Computed values

1. InSc2AlSb4 (R3m, #160), cell parameters taken from InGa2AlSb4: HSE06 calculated energy gap 1.0 eV
2. rock-salt titanium mononitride (Fm-3m, #225), +2% biaxial strain parallel to (111), zero out-of-plane strain: HSE06 average DOS within approximately ±0.2 eV of the Fermi level 0.339 states/eV per atom, average Fermi velocity 8.825 10⁵ m/s, energy relative to the unstrained structure 16.87 meV per atom, average in-plane stress (tensile positive) 13.79 GPa
3. RbLiSnCl6 (P312), -1.6% biaxial strain in the (0001) plane: OFR2 V/N 29 Å3/atom
4. chalcopyrite copper indium selenide, +0.8% equibiaxial strain in (110): r²SCAN lattice parameter a 5.807 Å, c-axis lattice parameter 11.77 Å, density ρ 5.631 g/cm3, mean nearest-neighbor separation 2.478 Å, shortest In–neighbor distance in the first coordination shell 2.625 Å, maximum distance from In to its first-shell neighbors 2.630 Å [experiment: unstrained CuInSe2 (chalcopyrite, I-42d): a = 5.78, c = 11.6 Å (300 K), density 5.77 g/cm³]
5. RbLi2InBr6 (R-3, #148): r²SCAN hole eff. mass (directional harmonic avg.) 1.344 m₀, highest Gamma-point phonon wavenumber of the calculated cell 272.3 1/cm
6. Ba3SnO4 (I4/mmm): r²SCAN formation energy per atom -2.2 eV atom⁻¹
7. CaMg2Se3 (Immm), on the lattice of CaMg2S3: LDA calculated min. direct gap 2.550 eV
8. B20 cobalt monosilicide: MACE-MPA-0 (machine-learned potential) lowest zone-center optical phonon frequency (negative if imaginary) 175.8 1/cm